First-principles data

Al substituting for Fe (next to 8 Fe and 4 Mn) in Mn3Fe3Pt2Ni2 [P4mm] (16.7% Al) was studied in TASK, where its mean density of states in a window of roughly ±0.4 eV centred on E<sub>F</sub> equals 0.483 states/eV per atom, its spin polarisation near the Fermi level equals -41.32 %, its total spin moment per cell equals 41.73 μB and its maximum site-projected spin moment equals 3.984 μB.

Within DFT-PBEsol, orthorhombic TiCo<sub>3</sub>Al<sub>2</sub> intermetallic [Cmmm, No. 65] is found to have a mean density of states in a window of roughly ±0.4 eV centred on E<sub>F</sub> of 0.585 states/eV per atom, a spin polarisation near the Fermi level of 19.31 %, a Voigt–Reuss–Hill shear modulus of 87.32 GPa, a VRH Young's modulus of 226.7 GPa, a maximum site-projected spin moment of 0.352 μB and an isotropic Poisson ratio (VRH) of 0.298.